First-principles data

According to LDA (VWN), orthorhombic CaLaP4Ru4 (space group #65) has a DOS near E_F (about ±0.4 eV) of 0.413 states/eV per atom.

At the PBEsol+SOC level, Fe6Co4NiPt (space group C2/m) shows a DOS near E_F (about ±0.4 eV) of 1.004 states/eV per atom, a maximum spin magnetic moment on a single atom of 2.707 μ_B and a magnitude of the largest atomic orbital magnetic moment of 0.069 μ_B.

According to DFT-PBEsol, orthorhombic HfPt8Ta3 (space group #71) has a DOS near E_F (about ±0.4 eV) of 0.344 states/eV per atom, a Voigt–Reuss–Hill shear modulus of 83.01 GPa, a polycrystalline Young's modulus (Hill) of 225.0 GPa, a highest Gamma-point phonon wavenumber of the calculated cell of 178.9 cm^-1, a VRH Poisson's ratio of 0.355 and a polycrystalline longitudinal sound velocity of 4.350 km/s.

According to DFT (LDA), HfMo3S5Te3 (space group P3m1) has a DOS near E_F (about ±0.4 eV) of 0.294 states/eV per atom and a maximum spin magnetic moment on a single atom of 0.001 μ_B.

At the DFT (r2SCAN) level, PrScPt2Zn (space group F222) shows a DOS near E_F (about ±0.4 eV) of 1.009 states/eV per atom, a DOS spin polarization near E_F of 42.44 % and a maximum spin magnetic moment on a single atom of 2.114 μ_B.

At the HSEsol level, tetragonal AlNiPt2 (space group #123) shows a DOS near E_F (about ±0.4 eV) of 0.270 states/eV per atom, a DOS spin polarization near E_F of -40.26 %, a highest Gamma-point phonon wavenumber of the calculated cell of 295.7 cm^-1 and a maximum spin magnetic moment on a single atom of 0.995 μ_B.

At the DFT-PBEsol level, monoclinic Hf2Ni6Sc3Zr (space group #12) shows a DOS near E_F (about ±0.4 eV) of 0.862 states/eV per atom, a Voigt–Reuss–Hill shear modulus of 46.35 GPa, a polycrystalline Young's modulus (Hill) of 125.2 GPa, a highest Gamma-point phonon wavenumber of the calculated cell of 239.6 cm^-1, a VRH Poisson's ratio of 0.351 and a polycrystalline longitudinal sound velocity of 4.910 km/s.

According to DFT (LDA), monoclinic Ga2InPSb2 (space group #8) has a DOS near E_F (about ±0.4 eV) of 0.101 states/eV per atom.

According to r2SCAN+SOC, monoclinic Ga3GeMg6Si2 (space group #5) (under biaxial strain of -2.4% in the (001) plane, other dimensions fixed) has a DOS near E_F (about ±0.4 eV) of 0.172 states/eV per atom, an E(ε) − E(0) of 12.62 meV atom⁻¹ and a direction-averaged in-plane stress σ_ip (positive for tension) of -4.617 GPa.

According to MS2, orthorhombic Al2NbPt (space group #65) has a DOS near E_F (about ±0.4 eV) of 0.437 states/eV per atom.

According to DFT (r2SCAN), cubic Al4Cd3Mg4Zn (space group #215) has a DOS near E_F (about ±0.4 eV) of 0.345 states/eV per atom.

At the hybrid DFT (HSE06) level, hexagonal Ag6AlCa2Ga3 (space group #187) shows a DOS near E_F (about ±0.4 eV) of 0.324 states/eV per atom.

At the TPSS level, rhombohedral Ir3O8Ti (space group #148) shows a DOS near E_F (about ±0.4 eV) of 0.452 states/eV per atom.

According to r2SCAN+D3(BJ), orthorhombic ordered Zr0.5Ti1.5N (space group #74) has a DOS near E_F (about ±0.4 eV) of 0.480 states/eV per atom.

According to vdW-DF-C09, orthorhombic PbSbY2Zr2 (space group #74) has a DOS near E_F (about ±0.4 eV) of 0.836 states/eV per atom.

According to hybrid DFT (HSE06), Gd3GaO (space group P-4m2) (on the lattice of Gd3AlO) has a DOS near E_F (about ±0.4 eV) of 0.444 states/eV per atom and a maximum spin magnetic moment on a single atom of 7.117 μ_B.